Computed values

crystal; space group; case; observed; functional; remark; surface energy γ [J m-2]
(0 1 0)-oriented monoclinic SnGe2N4 surface; P2_1/m; 4.8 Å thick; -; PBE+D3; doubtful: it includes the strain energy of another functional's geometry; 1.86
(11-20)-oriented trigonal TaWMo surface; P3m1; 6.8 Å thick; -; GGA-PBE; -; 3.01
(1 1 0)-oriented monoclinic indium oxide surface; C2/m; 9.5 Å thick; -; rev-vdW-DF2; doubtful: it includes the strain energy of another functional's geometry; 1.44
(1 1 0)-oriented tetragonal ordered Zr0.25Ti0.75N surface; P4/mmm; 10.8 Å thick; -; GGA-PBEsol; -; 1.38
(1 0 0)-oriented tetragonal In2AlSb3 surface; I-4m2; 9.1 Å thick; -; LAK; doubtful: it includes the strain energy of another functional's geometry; 0.49
CSi2N4; P21/m; (010) surface, 5.5 Å film; -; GGA-PBEsol; -; 1.04
(0 0 1)-oriented cubic rubidium borohydride surface; F-43m; 10.4 Å thick; -; PET-OMAD-S+D3(BJ) (machine-learned potential); -; 0.23
(1 0 0)-oriented monoclinic Pt5PdSi3 surface; C2; 12.3 Å thick; -; GGA-PBE; -; 1.33
(0 1 0)-oriented orthorhombic IrGe surface; Pnma; 7.1 Å thick; -; WC; doubtful: it includes the strain energy of another functional's geometry; 1.91
(0 1 0)-oriented monoclinic ordered BiSbSe1.5Te1.5 surface; Cm; 8.4 Å thick; -; LDA; doubtful: it includes the strain energy of another functional's geometry; 0.44
(10-10)-oriented hexagonal zinc telluride surface; P6_3mc; 11.1 Å thick; ZnTe (F-43m): surface energy = 0.56 J/m² ((110) face, fracture energy, fracture experiments); GGA-PBEsol; -; 0.29
(1 1 0)-oriented rock-salt rubidium hydride surface; -; 8.4 Å thick; -; PBE+D3(BJ); doubtful: it includes the strain energy of another functional's geometry; 0.35